{"formula": "hydroxylated α-Al₂O₃(0001) with a bridging OH density of 15.3 nm⁻²", "case": "band of the rock of CH3 bonded to Al (the 2nd highest in wavenumber of 3 such; 4 modes per cell) at the reacting site after the step O-SiMe3* + Al2Me6 → O-Al2Me5* + SiMe4 (earlier: SiMe3(NMe2) binds at O-H and loses NMe2 as HNMe2), cell covering 1.4 square nanometres", "xc": "r2SCAN+rVV10", "remark": "the product may have lower forms", "share of the named motion in the band [%]": 68}
{"formula": "substitutional I atom in the top layer of Ru(10-11)", "case": "I shifts off the site during geometry optimization", "xc": "RPBE on rescaled rev-vdW-DF2 geometries", "remark": "the same calculation in rev-vdW-DF2 missed its lab check on pure metals; metastable, as the impurity lies lower away from the site", "substitution energy (I taken from gaseous HI minus ½ H2, Ru returned to solid Ru) [eV]": -0.97, "segregation energy (from the like site 4.4 Å deep, negative if this site is favored) [eV]": -5.07}
{"formula": "Pd interstitial inside the layer of free-standing monolayer 2H-MoSe₂", "xc": "hybrid DFT (HSE06)", "remark": "the same atoms are lower as another defect; such values missed their lab check", "transition level above valence band (0/-1) [eV]": 1.61, "transition level below conduction band (0/-1) [eV]": 0.37, "transition level relative to the vacuum level (0/-1) [eV]": -4.12}
{"formula": "gaseous HfCl(OH)2", "case": "name: chlorodihydroxohafnium", "xc": "binary-encounter-Bethe (BEB) theory on G0W0 levels//ωB97X-D3(BJ)", "remark": "not checked against measurements", "peak total electron-impact ionization cross section [Å²]": 12.4, "electron energy at the peak of the ionization cross section [eV]": 74}
{"formula": "a-InGaZnO₄ (6.9 OH/nm²)", "case": "band of the O-H stretch of weakly hydrogen-bonded OH bonded to two Zn (one mode per cell) at the reacting site after the step O-AlCl2* + H2O → O-AlCl(OH)* + HCl (earlier: AlCl3 monomer binds at O-H and loses Cl as HCl), cell covering 1.2 square nanometres", "xc": "r2SCAN+rVV10", "remark": "such values missed their lab check in r2SCAN+rVV10; one small patch, and a learned potential made the glass; noisy force constants; the product may have lower forms", "harmonic wavenumber [cm-1]": 3733, "harmonic wavenumber with D in place of H [cm-1]": 2718}
{"formula": "monoclinic hafnium oxide", "sg": "P2₁/c, no. 14", "case": "pair made of a S substitutional on O and a S substitutional on O, charge -1, spin 1/2, on the O site with 3 Hf at a mean 2.08 Å and the O site with 3 Hf at a mean 2.08 Å, about C1 symmetry, nucleus: S with 4 Hf at 2.40 to 3.09 Å and 1 O at 2.72 Å, part of the defect, 2.41 Å from the atom with the most spin", "xc": "r2SCAN on HSE06 geometries", "quadrupole coupling eQVzz/h of ³³S [MHz]": -6.42, "net spin on the atom (in its Voronoi cell) [electrons]": 0.014}
{"formula": "a-InGaO (In:Ga = 1:2)", "case": "O atom (neighbours Ga at 1.89 Å (which has 6 O), In at 2.06 Å (5 O), In at 2.11 Å (5 O)), quenched sample no. 3, free of defects, convolved with a 1 eV broadening function, energies calibrated on the observed peak of ZnO", "xc": "r2SCAN with half a core hole", "remark": "not checked against measurements; a learned potential made the glass", "peak cross-section of the O K-edge absorption (1st of 2 peaks) [Mb]": 0.87, "peak cross-section of the O K-edge absorption (2nd of 2 peaks) [Mb]": 1.12}
{"formula": "PtH₂F₄ + SiH₄ → PtH₃F₃ + SiH₃F (gas-phase ligand exchange)", "xc": "r2SCAN-D4//ωB97X-D3(BJ)", "remark": "not checked against measurements; a species has a lower, rearranged form; strong spin-orbit coupling is left out", "reaction enthalpy at 298 K [kJ/mol]": 61.2}